r2SCAN on r2SCAN+rVV10 geometries predicts that intact adsorbed COS on hydroxyl-covered monoclinic HfO₂(1̄11) with OH densities of 2.3 nm⁻² (terminal) and 2.3 nm⁻² (bridging) (0.76 nm⁻² coverage) (remark: at best metastable, as a reacted form is lower) has a ΔE_vac relative to the adsorbate-free surface of 0.42 eV.